When the F_O-Si_Hf complex in zircon-type HfSiO4 (C1 geometry, q = 0) is calculated with HSE06 at r2SCAN's lattice, the bond length F-Si (at the defect) is 1.616 Å.